* Zr<sub>2</sub>Nb<sub>5</sub>C<sub>3</sub> (R-3m, no. 166): DFT-PBEsol density of states within about 0.4 eV of the Fermi level 0.780 states/eV per atom
* MnRh2In (Fm-3m), Zn substituting for In, 1 in 8: hybrid DFT (HSE06) (remark: not the ground state) density of states within about 0.4 eV of the Fermi level 0.302 states/eV per atom, spin polarisation near the Fermi level -13.96 %, net spin moment of the cell 39.7 μB, largest spin moment on one atom 4.357 μB
* TaNbIn (I4mm), Pb substituting for In, 1 in 9: mBEEF density of states within about 0.4 eV of the Fermi level 0.720 states/eV per atom
* ordered TaW<sub>0.5</sub>Mo<sub>0.5</sub>N<sub>2</sub> (P2/m, no. 10), neutral vacancy on the tantalum sublattice (site 2 of 2), periodic cell with 32 atoms: hybrid DFT (HSE06) density of states within about 0.4 eV of the Fermi level 0.277 states/eV per atom
* ordered Sn<sub>0.1875</sub>Ge<sub>0.0625</sub>Si<sub>0.75</sub> (Cm, no. 8): r2SCAN+SOC (remark: doubtful: the average over energy may be far from the value at the Fermi level itself, and can even change the other way) density of states within about 0.4 eV of the Fermi level 0.102 states/eV per atom
* Nb<sub>6</sub>RuAu (Pm-3, no. 200), lithium dopant on a gold site, 1-in-4 replacement: TASK density of states within about 0.4 eV of the Fermi level 0.698 states/eV per atom
* Cu3AsS4 (P-43m), Al substituting for As, 1 in 4: DFT (r2SCAN) density of states within about 0.4 eV of the Fermi level 0.423 states/eV per atom
* SnCuCr<sub>4</sub>Se<sub>8</sub> (I-4m2, no. 119): DFT (r2SCAN) density of states within about 0.4 eV of the Fermi level 0.213 states/eV per atom, spin polarisation near the Fermi level 43.60 %, largest spin moment on one atom 3.111 μB
* Ca<sub>3</sub>CoRhO<sub>6</sub> (R-3c, no. 167), neutral calcium on the cobalt site, periodic cell with 44 atoms: DFT (r2SCAN) (remark: doubtful: the run may have ended in a false, metastable or unconverged electronic or spin state) density of states within about 0.4 eV of the Fermi level 0.367 states/eV per atom, spin polarisation near the Fermi level -69.67 %
* Sc<sub>4</sub>IrCo<sub>2</sub> (R-3m, no. 166), neutral vacancy on the cobalt sublattice, periodic cell with 28 atoms: DFT-PBEsol density of states within about 0.4 eV of the Fermi level 0.618 states/eV per atom
* Mo3ReS6Te2 (Pmm2, No. 25), Te_S^0 center (site 3 of 3), periodic cell with 24 atoms: DFT (r2SCAN) density of states within about 0.4 eV of the Fermi level 0.224 states/eV per atom
* MoPt<sub>12</sub>In<sub>3</sub> (P4/mmm, no. 123), neutral vacancy on the platinum sublattice (site 2 of 5), periodic cell with 32 atoms: rVV10 density of states within about 0.4 eV of the Fermi level 0.694 states/eV per atom